Calculated properties

Hf₂W (space group C2/m) | PBEsol | avg. NN distance at the W site (8 neighbors) 2.842 Å
Ta₅W₂ (space group C2/m) | r2SCAN | avg. NN distance at the W site (8 neighbors) 2.787 Å
V₈CrW (space group C2/m) | r2SCAN | avg. NN distance at the W site (8 neighbors) 2.599 Å